First-principles data

- AgZn2AlS4 (I-42m), holes: r2SCAN with spin–orbit coupling thermoelectric power (TEP) at 600 K with doping of 1e+18 per cubic centimetre 797 μV/K, thermoelectric power (TEP) at 600 K with doping of 1e+19 per cubic centimetre 599 μV/K, thermoelectric power (TEP) at 600 K with doping of 1e+20 per cubic centimetre 402 μV/K, thermoelectric power (TEP) at 600 K with doping of 1e+21 per cubic centimetre 214 μV/K